Formula  System  Functional  Remark  Isotropic ¹¹⁵In hyperfine coupling [MHz]  Principal ¹¹⁵In hyperfine value (smallest in size) [MHz]  Principal ¹¹⁵In hyperfine value (middle in size) [MHz]  Principal ¹¹⁵In hyperfine value (largest in size) [MHz]
a-InGaZnO4 at a low density of 5.24 g/cm³  In atom (neighbours O at 2.08, 2.09, 2.10, 2.16 and 2.34 Å; nearest metal Ga at 2.99 Å; 2.96 Å from the defect) at an O vacancy holding two H (charge +1; as two H on metals; the missing O was bonded to 2 Ga and 2 Zn; nearest metals Ga at 1.8 Å, Zn at 2.1 Å, Ga at 2.7 Å, Zn at 3.0 Å and Zn at 3.6 Å)  r2SCAN  a learned potential made the glass; the structure isn't a minimum in HSE06; this method's Ga and In couplings were 30 to 70% too small in two measured radicals; the isotropic part lacks core polarization; this form is never the stable one in HSE06  -40.6  -39.7  -40.2  -41.8